Calculated properties

gallium zinc oxide (amorphous, 5 Ga per 1 Zn), O atom (bonded to 3 Ga at 1.86 to 1.97 Å), undefected host, quenched structure no. 1
functional: r²SCAN with semicore states
remark: such values missed their lab check; a learned potential made the glass
C_Q(¹⁷O): 5.63 MHz

solution-phase reaction CH3C(O)OOH + GeHF(SiH3)2 → CH3COOH + GeF(OH)(SiH3)2 (solvent: water), 1 molar in pure water, molecules treated as undissociated, explicit solvent omitted
functional: PBE0-D3(BJ)/SMD//B3LYP-D4
remark: checked against only a few measurements
free energy of reaction ΔGr (T = 25 °C): -367.9 kJ/mol

elementary step Ti(HF)NF* → TiNF* + HF* on TiN(100) with mixed N/Ti termination
functional: harmonic transition-state theory on r²SCAN+rVV10//rev-vdW-DF2
remark: the same calculation in rev-vdW-DF2 missed its lab check on barriers; freeing the products takes more than this barrier; a reactant or product has no intact minimum
log10(k1/s⁻¹), forward step, T = 200 °C: 8.6
log10(k1/s⁻¹), forward step, T = 300 °C: 9.3
log10(k1/s⁻¹), forward step, T = 400 °C: 9.8

single Sb atom on free-standing ML 1H-MoS2 with an in-plane S divacancy, both vacancies in the top face at adjacent sites
functional: rev-vdW-DF2 on r²SCAN+rVV10 geometries
remark: the same calculation in r2SCAN+rVV10 missed its lab check
−ΔE_ads at the most stable site, relative to the free atom: 3.38 eV
ΔETS for atom permeation, referenced to the gas-phase atom: 2.91 eV
energy at the most stable site relative to an adatom on the pristine sheet: -2.89 eV
energy at the through-sheet saddle point with respect to an adatom on the defect-free sheet: 3.40 eV

TaC (space group #225), Si impurity, rich limits from the elemental reference phases or the onset of spontaneous vacancy formation, neglecting secondary compound phases
functional: RPBE on r²SCAN geometries
remark: the same calculation in r2SCAN missed its lab check; this route is in doubt
equilibrium activation energy for diffusion by the Ta vacancy mechanism, relative to its most stable site (Ta-rich limit): 6.58 eV
Q (V_Ta mechanism, equilibrium, C-rich, from the most stable site): 6.16 eV

β-Si3N4(0001) with 6.0 NH2 and 6.0 NH per nm², reaction N-H* + Ir(acac)3 → N-Ir(acac)2* + Hacac (first ligand exchange), 1.50 nm² cell
functional: HSE06-D3(BJ)//r²SCAN+rVV10 with a ωB97M-V cluster correction
remark: r2SCAN+rVV10 missed its lab check on barriers; a structure isn't fully relaxed
transition-state energy relative to the separated reactants: 0.79 eV

non-crystalline In–Ga–Zn oxide with [In]:[Ga]:[Zn] = 4:1:1, H atom (of a hydroxyl; nearest O at 0.990 and 1.75 Å; its O has In at 2.11 Å (which has 5 O), In at 2.15 Å (5 O)) at interstitial H (charge +1; as a hydroxyl; nearest metals In at 2.6 Å, In at 2.6 Å, In at 2.7 Å, In at 3.2 Å and In at 3.5 Å)
functional: HSE06 on r²SCAN geometries
remark: such values missed their lab check, which had only other elements; a learned potential made the glass; the structure isn't a minimum in HSE06
²H C_Q: 0.217 MHz
EFG tensor asymmetry: 0.04

LaF3(0001) slab, reaction La* + 3 F* + Ga(NMe2)3(g) → La vacancy + LaF2(NMe2)(g) + GaF(NMe2)2(g) at a top La atom (originally bonded to 9 F), lateral cell area of 1.33 nm²
functional: r²SCAN+rVV10
remark: this method missed its lab check on which materials etch
overall reaction energy, normalised to the number of atoms removed: 7.07 eV